DFT results

DFT (r2SCAN) run on alpha-Al2O3 (space group R-3c), C on O's site next to Zr on Al's site, charge +1, C1 symmetry finished: bond length C-O (at the defect, 80-site cell, one k-point) = 1.720 Å, net spin moment = 0 μB
r2SCAN+rVV10 run on pristine Pd(111), C atom (in CO; bonded to O, and to 3 Pd of the surface) of reacted W(CO)6 (split into C5O5W (on Pd) and CO (on Pd)), θ = 0.95 nm⁻² (remark: other products may be lower) finished: bond length C-O = 1.17 Å, bond length C-Pd (to the surface) = 2.05 Å, height above the adsorbate-free surface's top heavy atom = 1.4 Å
r2SCAN+rVV10 run on a-Si2N2O terminated by NH2 (1.7 nm⁻²), OH (3.4 nm⁻²) and NH (3.4 nm⁻²), C atom (bonded to O and 2 C, and to N of the surface) of intact adsorbed acetone, θ = 0.85 nm⁻² (remark: one small patch, and a learned potential made the glass; the surface is metastable, as it has a lower form) finished: bond length C-O = 1.43 Å, bond length C-C = 1.51 Å, bond length C-N (to the surface) = 1.48 Å, height above the adsorbate-free surface's top heavy atom = 0.4 Å
r2SCAN+rVV10 run on hydroxylated w-ZnO(10-10), 3.0 OH_t + 3.0 OH_b + 3.0 H2O per nm², C atom (in C5H7O2; bonded to O and 2 C; one of 2 alike) of reacted acetylacetone (enol) (split into C5H7O2 (on Zn) and H (on O)), θ = 0.75 nm⁻² (remark: other products may be lower) finished: bond length C-O = 1.26 Å, shortest bond length C-C = 1.41 Å, longest bond length C-C = 1.50 Å, height above the adsorbate-free surface's top heavy atom = 1.4 Å
RPBE at r2SCAN's lattice run on monoclinic ZrO2, C–Sr complex (C_O–Sr_Zr), C1-symmetric defect at the 4-fold O site, q = -2 (remark: the structure may be metastable in r2SCAN) finished: bond length C-O (at the defect) = 1.544 Å
r2SCAN+rVV10 run on adsorbate-free In2O3(111) in the bixbyite structure, C atom (bonded to O and 2 C, and to O of the surface) of intact adsorbed acetylacetone (enol), θ = 0.56 nm⁻² (remark: at best metastable, as a reacted form is lower) finished: bond length C-O = 1.46 Å, shortest bond length C-C = 1.50 Å, longest bond length C-C = 1.51 Å, bond length C-O (to the surface) = 1.44 Å, height above the adsorbate-free surface's top heavy atom = 1.4 Å
r2SCAN+rVV10 run on pristine Co(0001), C atom (bonded to O, and to 3 Co of the surface) of intact adsorbed CO, θ = 1.19 nm⁻² finished: bond length C-O = 1.18 Å, shortest bond length C-Co (to the surface) = 1.96 Å, longest bond length C-Co (to the surface) = 1.99 Å, height above the adsorbate-free surface's top heavy atom = 1.5 Å